{"formula": "C3PdSr2", "sg": "P4/mmm, No. 123", "xc": "r2SCAN", "theoretical density [g cm⁻³]": 5.12, "energy above the lowest-energy combination of other phases [meV atom⁻¹]": 170, "atomisation energy per atom [eV atom⁻¹]": 5.20, "D(EF) [per eV per atom]": 0.23}
{"formula": "NbSeCl", "sg": "C2/m", "xc": "r2SCAN+D4", "theoretical density [g cm⁻³]": 5.13, "energy above the lowest-energy combination of other phases [meV atom⁻¹]": 35}